Simulation summary

DFT (r2SCAN) predicts that LuLi₈O₆ (space group #148) has a spontaneous magnetization of 0.085 T and a DOS spin polarization at E_F of -92 %. DFT (r2SCAN) predicts that PdNi₈Fe₂ (space group #12) has a partial DOS of Fe 3d states at E_F per eV and Fe atom of 0.44, a partial DOS of Ni 3d states at E_F per eV and Ni atom of 0.83 and a partial DOS of Pd 4d states at E_F per eV and Pd atom of 0.49. DFT (r2SCAN) gives SrMoON2 (space group P1) an electron occupation of the 4d subshell per molybdenum atom of 3.7, a centre of gravity of the occupied Mo 4d states with respect to the top of the valence band of -4.26 eV, an electron occupation of the 2p subshell per oxygen atom of 5.0, a centre of gravity of the occupied O 2p states with respect to the top of the valence band of -3.12 eV, an electron occupation of the 2p subshell per nitrogen atom of 4.1 and a centre of gravity of the occupied N 2p states with respect to the top of the valence band of -2.78 eV. DFT (r2SCAN) predicts that Ga₂Mn (space group #123) has a g(E_F) of 0.50 per eV per atom. DFT (r2SCAN) predicts that HfCuKS₃ (space group #63) has a compression modulus of 45 GPa. DFT (r2SCAN) predicts that CoMg₂ (space group #70) has a theoretical E_g of 0.00 eV. DFT (r2SCAN) gives PtPdMg (space group #194) a theoretical E_g of 0.00 eV. r²SCAN+SOC predicts that AgAsS₂ (space group #15) has a magnitude of the valence-band spin splitting of 0.00 meV, a linear spin-splitting coefficient for holes of 0.00 eV Å, a spin splitting of the conduction band of 0.00 meV and a conduction-band spin-splitting coefficient α of 0.00 eV Å. r²SCAN+rVV10 predicts that SrMnSb2 (space group P4/nmm) has an optical reflectivity R at 450 nm of 34 %, an optical reflectivity R at 550 nm of 32 %, an optical reflectivity R at 633 nm of 35 % and an optical reflectivity R at 650 nm of 37 %. DFT (r2SCAN) predicts that HfNa₂Se₂S (space group #12) has an energy spacing of the two uppermost valence bands of 0.03 eV. DFT (r2SCAN) predicts that CeCs₂Ge₃O₉ (space group #176) has an EFG V_zz (Cs) of 10.1 ×10²¹ V/m², an electric field gradient asymmetry η at the cesium nucleus of 0.00, a magnitude of e²qQ/h at the Cs site of 0.836 MHz, a highest Cs NQR frequency of 0.179 MHz, an EFG V_zz (Ce) of -5.54 ×10²¹ V/m² and an electric field gradient asymmetry η at the cerium nucleus of 0.00. DFT (r2SCAN) predicts that Pd₅Sc₆Ge (space group #10) has a volume of 18.0 Å³/atom.